DFT results

[optB88-vdW//rev-vdW-DF2] reaction Ru(chd)(CO)3* → Ru(CO)3* + chd* on Ru(0001) precovered with 10.1 H per nm², 1.59 nm² cell, chd: 1,3-cyclohexadiene (remark: the same calculation in rev-vdW-DF2 missed its lab check on clean surfaces' barriers; the barrier may be too high, as the path starts above the reactants' lowest state; the search may have missed a lower arrangement of the layer; only an estimate, as no saddle converged; the clean surface's value is doubtful): coverage-induced shift of the transition-state energy from its clean-surface value, both relative to the gas phase = 0.59 eV
[RPBE//r²SCAN+rVV10] rearranged form of hydroxylated hexagonal La2O3(0001), with OH, after replacing 0.8 OH per nm² by F, reaction OH(surface) + 1/2 F2(g) → F(surface) + 1/2 O2(g) + 1/2 H2(g), 1.20 nm² cell (remark: not checked against measurements): coverage-averaged reaction energy, 0 → this coverage = -1.32 eV
[r2SCAN] amorphous In-Ga-Zn oxide (In:Ga:Zn = 1:1:4), Zn atom (bonded to 4 O; 3.02 Å from the defect) at interstitial H (charge -1; as H on metal; nearest metals Ga at 1.5 Å, Ga at 2.3 Å, Zn at 2.5 Å, Zn at 3.0 Å and Ga at 3.1 Å) (remark: such values missed their lab check; a learned potential made the glass; usually not the lowest form at this charge): ⁶⁷Zn quadrupole coupling C_Q (eQV_zz/h) = 23.9 MHz, ηQ = 0.82
[ωB97M-V//ωB97X-D3(BJ)] gaseous ZrCl(OH), name: chloro(hydroxo)zirconium (remark: a ground state's spin is unsure): change in anion energy upon geometry optimization from the neutral structure = -0.11 eV
[transition-state theory on rev-vdW-DF2//r²SCAN+rVV10 (no better than guessing on published processes)] bare Ru(0001) versus hydroxylated monoclinic ZrO2(-111), with 4.5 bridging OH per nm², initial uptake of bis(ethylcyclopentadienyl)ruthenium after the inhibitor butylphosphonic acid (100 Pa; a full layer wherever it stays), precursor at 10 Pa (remark: this method missed its lab check on sticking probabilities; first steps on ideal surfaces, not a film's selectivity; this approach missed its lab check on selectivity; uptake on Ru(0001) may be too low; uptake on ZrO2 may be too low): log10 of the Ru(0001)/ZrO2 uptake rate ratio at 150 °C = -51.1, log10 of the Ru(0001)/ZrO2 uptake rate ratio at 250 °C = -41.3
[HSE06 (partly with r²SCAN force constants) + T-matrix and Boltzmann transport] zinc blende AlP (space group F-43m), aluminum vacancies, defects of charge -3, ignoring scattering from mobile carriers (remark: the same calculation in r2SCAN missed its lab check on dopants that give free carriers; the defect's scattering is probably a little low; the change in the bonds probably reaches beyond the atoms calculated; a lower structure may have been missed; this charge state may not be the stable one): κph (T = 300 K, n_def = 1 × 10¹⁷ cm⁻³) = 105 W/(m·K), lattice component of the thermal conductivity at 300 K with 1 × 10¹⁸ defects per cm³ = 102 W/(m·K), κ_lat(300 K) at a defect concentration of 1×10¹⁹ cm⁻³ = 84.7 W/(m·K), κL at 300 K with 1 × 10²⁰ defects/cm³ = 42.7 W/(m·K), phonon thermal conductivity at 300 K and a defect density of 1 × 10²¹ cm⁻³ = 14.6 W/(m·K)
[r²SCAN+rVV10 on rev-vdW-DF2 geometries] α-cristobalite SiO2(101) with 4.9 single silanols per nm², ordered monolayer of the silanetriol C2H8O3Si (O-H* + R-Si(OH)3 → O-Si(OH)2R* + H2O, R = ethyl), 4.9 molecules per nm², 2 per cell (remark: this kind of calculation missed its lab check; such changes were mostly too negative; the silanes aren't cross-linked): work function shift ΔΦ on coating (vacuum-level step, excluding band bending) = -0.15 eV
[ωB97M-V//ωB97X-D3(BJ)] gas-phase ion-pair formation e⁻ + Ru(OMe)2 → Ru(OMe)⁺ + OCH3⁻ + e⁻ (remark: not checked against measurements): thermodynamic energy threshold E_thr at 0 K = 9.15 eV
[RPBE//rev-vdW-DF2] dissociation of adsorbed NH3 into NH2* and H* on Si-terminated C54 TiSi2(111): forward barrier Ea,fwd, referenced to the adsorbed reactant = 1.02 eV, TS energy vs. gas-phase reactant = 0.79 eV
[r2SCAN] amorphous 4:2:3 indium-gallium-zinc oxide, O atom (bonded to 1 In and 1 Ga; to 1 In, 1 Ga and 1 Zn without the defect; 2.29 Å from the defect) at an O vacancy (charge +2; the missing O was bonded to 2 In, 1 Ga and 1 Zn; nearest metals In at 2.0 Å, Zn at 2.3 Å, Ga at 2.3 Å, In at 2.7 Å and In at 3.4 Å) (remark: not checked against measurements; a learned potential made the glass; the structure isn't a minimum in HSE06; without the cell's charged background, about 0.2 eV higher per unit of positive charge; with the core hole its sign may differ): initial-state O 1s core-level binding energy shift relative to the O average in the defect-free film = 0.24 eV, initial-state oxygen 1s core-electron binding energy minus that of the same atom without the defect = 0.49 eV
[ωB97M-V//ωB97X-D3(BJ)] the gas-phase dissociation InMe2(AsH3)⁺ → InMe2⁺ + AsH3 (remark: not checked against measurements): dissociation energy at 0 K = 0.68 eV
[ωB97X-D3(BJ)] intermediate of the gas-phase ligand exchange Ru(dmpd)2 + AlH3 → RuH(dmpd) + AlH2(dmpd), singlet, with both the old and the new bonds; dmpd: 2,4-dimethylpentadienyl: ΔS with respect to the free reactants at 298 K and 1 bar = -145.1 J/(mol K), Ru···Al separation in the additional bonding contact between the reactants = 2.96 Å, Mayer bond order of the additional Ru–Al bond between the two reactants = 0.26, Hirshfeld partial charge summed over the first reactant's atoms = 0.20 e
[DD-RSH-CAM] In4AsP3 (space group P-43m), B on P's site, an ordered alloy: FWHM at 300 K of the luminescence from hole capture by a centre of charge -2 = 0.27 eV
[r²SCAN+rVV10] β-Ga2O3 (010) facet (fluorinated, rearranged, F in terminal and bridging positions) after an areal HF uptake of 1.5 nm⁻², 1.37 nm² supercell (remark: a rebuilt layer, which a real surface needn't reach; from a provisional projection): mean ICOHP of the intact O–Ga back bonds before modification, for surface O bonded to 1 H of the added atoms = -5.72 eV, bond-averaged ICOHP for intact back bonds from surface O with 1 added H to neighboring Ga, after modification = -5.53 eV
[rev-vdW-DF2] elementary step Si2H6* → SiH3SiH2* + H* on (CH3)3CN-covered Mo(110) with 1.7 preadsorbed (CH3)3CN per nm², supercell area of 1.75 nm² (remark: not checked against measurements; an adsorbed state may be short-lived; only a state on top of the layer, and a chemisorbed one may have been missed; it may split as it lands): ΔEr (each adsorbed species calculated separately) = -2.96 eV
[HSE06] peroxide O-O bond arising from self-trapping of holes (net charge +2) in amorphous In-Ga-Zn-O with [In]:[Ga]:[Zn] = 1:2:1, on atoms within a few Å of an O site at the VBM, initial O–Zn bond lengths 1.89, 1.92 and 1.94 Å, EF at the CBM, relative to the pristine film (remark: a learned potential made the glass; not checked against measurements, and a related check on crystals missed; one site in one model; includes a lasting rearrangement of the glass): energy of formation for charge state +2 = 4.07 eV
[B2GP-PLYP-D3(BJ)//ωB97X-D3(BJ)] electron-attachment-induced cleavage of vapor-phase GeF2Cl into neutral GeFCl and the atomic fluorine anion (remark: not checked against measurements): thermodynamic energy threshold E_thr at 0 K = -0.32 eV
[DD-r²SCAN] HfO2 (space group Pca21), fluorine substituting for oxygen (F_O), ground-state structure at each charge state q (remark: not checked against measurements): lowest eigenvalue of the elastic dipole tensor in charge state -1, with the Fermi level at the VBM (positive for lattice expansion) = -1.7 eV, elastic dipole tensor, middle principal component, q = -1, EF at VBM, positive if the defect expands the lattice = 4.1 eV, largest elastic dipole eigenvalue at charge -1, Fermi energy at the valence-band maximum (positive if the lattice expands) = 16.5 eV
[r2SCAN] diffusion of the Al vacancy along the Σ5 (310)[001] symmetric tilt grain boundary in CsCl-type NiAl (remark: not checked against measurements): Em along [001] = 1.16 eV, Em along [1-30] = 2.80 eV, migration barrier along the easiest direction, referenced to bulk = -0.83 eV, migration barrier in the easiest direction minus the bulk's, plus the segregation energy = -1.65 eV
[r2SCAN] Ga replacing Al near the interface of an amorphous Al2O3 layer on amorphous InGaZn4O7, 2.0 Å into the amorphous Al2O3 from interface 1, at a site bonded to 4 O, Fermi level at the VBM of amorphous InGaZn4O7, against α-Ga and fcc Al (remark: one site in one model; not checked against measurements): formation energy for a defect charge of 0 = 2.94 eV
[rev-vdW-DF2//r²SCAN+rVV10] N2O adsorbed on Si(111)-(1×1)-H with monolayer H termination of the top Si atoms, coverage 0.87 per nm², reacted: split into N2 (unbound) and O (on Si), 1 N-O bond opened (remark: not checked against measurements; other products may be lower): reactive chemisorption energy, gas-phase reference (negative = exothermic) = -3.44 eV
[r²SCAN-D4//rev-vdW-DF2] sublimation In2(C6H9F3NO)2(Me)4(s) → In2(C6H9F3NO)2(Me)4(g) (C6H9F3NO has SMILES CC(C)(C)N=C([O-])C(F)(F)F), hypothetical molecular crystal isostructural with the Al analogue, space group P21/c, 2 f.u. per primitive cell, ordered approximation to a disordered crystal (remark: the same calculation in rev-vdW-DF2 missed its lab check on differences between like compounds): electronic energy change on sublimation (no vibrational terms) = 112.2 kJ/mol, approximate solid-to-gas enthalpy change at 298 K (static energy change − 2RT) = 107.3 kJ/mol, DFT-D4 dispersion term in the electronic sublimation energy = 79.1 kJ/mol
[ωB97M-V//ωB97X-D3(BJ)] gaseous CF3CFC(O)CF(CF3)2 (remark: not checked against measurements): adiabatic IP (cation undergoes rearrangement) = 9.40 eV
[r²SCAN-D4//ωB97X-D3(BJ)] the gas-phase dissociative electron attachment e⁻ + SiH3(nPr) → SiH2(nPr) + H⁻ (remark: not checked against measurements): thermodynamic energy threshold E_thr at 0 K = 3.05 eV
[r²SCAN+rVV10//rev-vdW-DF2] gaseous CrO2F2 in the saturated vapor over solid CrO2F2, layer structure, SG P21/c, 4 f.u./primitive cell (remark: the same calculation in rev-vdW-DF2 missed its lab check on differences between like compounds; melting and decomposition are ignored; the volume may be wrong, to judge by measurements; the crystal's bond lengths may be wrong, to judge by measurements): gas-phase mole fraction at the 1 Torr saturation temperature = 1
[transition-state theory on r²SCAN+rVV10] W (110), bare, reaction HfI4 → HfI3* + I* at a full inhibitor layer of 3-hexyne (bound by hexyne → C6H9* + ½ H2; 3.4 per nm²), less one molecule per cell,, 1.48 nm² periodic slab, gas held at 10 Pa (remark: not checked against measurements; an unconfirmed saddle; with estimated vibrations): log10 of the reverse rate constant in s⁻¹ at 250 °C = 10.8, log10 of the reactive sticking probability at 250 °C = 0.0
[r²SCAN+rVV10//rev-vdW-DF2] solid Mo(C16H20)H2 (C16H20 has SMILES CC(C)(c1ccc[cH-]1)C(C)(C)c1ccc[cH-]1), molecular solid, C2/c, 4 f.u. per primitive cell (remark: the same calculation in rev-vdW-DF2 missed its lab check on differences between like compounds): electronic energy change on sublimation (no vibrational terms) = 128.4 kJ/mol, approximate solid-to-gas enthalpy change at 298 K (static energy change − 2RT) = 123.5 kJ/mol
[r2SCAN] (Gd,Sc):Hf0.5Zr0.5O2, tetragonal P42/nmc, 3.12% Gd plus 3.12% Sc cation-site substitution with compensating vacancies on 1.56% of O sites, relaxed lattice parameters and positions (zero stress), one Hf15Zr15GdScO63 SQS, no configurational averaging (remark: not checked against measurements; the tetragonal cell has distorted in this method): pseudocubic short-axis length = 5.094 Å, intermediate axis length of the pseudocubic unit cell = 5.117 Å, longest pseudocubic lattice parameter = 5.225 Å
[r²SCAN+rVV10] clean (110) surface of InP, reaction Zn(CH3)2(g) → ZnCH3* + CH3* (dissociative adsorption; ZnCH3 goes to the P atom and CH3 to the In atom) at two top atoms that surface each other across a trough (bare In and bare P), 1.47 nm² supercell: d(Zn–P) at the TS (bond formed) = 2.45 Å, d(C–In) at the TS (bond formed) = 2.41 Å, TS bond length of the Zn–C bond that is cleaved = 2.11 Å, lower bound on the TS imaginary frequency = 203 1/cm
[r²SCAN+rVV10] PH3 on the unpassivated (111) face of bixbyite-phase In2O3, adsorbed as the whole molecule, 0.56 per square nanometre (remark: electrons probably enter the slab's conduction band, so it's sensitive to the cell and method; a lower structure may have been missed; a bond of the surface opens): non-local van der Waals contribution to the adsorption energy = -0.23 eV, zero-point vibrational energy difference upon adsorption = 0.19 eV, highest adsorbate harmonic frequency = 2540 1/cm
[B3LYP-D4/C-PCM] H3PO4-mediated hydrolytic scission of the Si–O bond in aqueous Si(OH)3-OZr(OH)3 (a molecular model of zirconium silicate), explicit solvation by 3 further H2O, 1 mol dm⁻³ etchant, by an associative mechanism (remark: this method missed its lab check; the metal has fewer neighbors than in many solids, so may react far more easily than its film; the metal may hold too few waters; forms with a further bridge, which can be much lower, were left out): free energy rise between the two structures that determine the ωB97M-V barrier (25 °C) = 102.0 kJ/mol
[r²SCAN+rVV10] Ge(001) 2×1 surface without co-adsorbates, reaction SiH2Cl* → SiHCl* + H* (decomposition of an adsorbed fragment; the group's H moves to a surface Ge atom that is bonded to its site, and its Si atom bonds to a surface Ge atom that is bonded to its site) at neighbouring atoms of two dimers in one row (Ge-SiH2Cl and Ge-Cl), 2.56 nm² supercell (remark: a state with two lone dangling bonds may have a lower, spin-polarized form): zero-point correction to ΔE_rxn = -0.02 eV